At the mBEEF level, ordered Ta₀.₅Nb₀.₅MoAs₄ [Pm] (remark: doubtful: it includes the strain energy of another functional's geometry) shows a ΔH_mix relative to NbMoAs₄ (P2/m) and TaMoAs₄ (P2/m) of 0.044 meV/atom.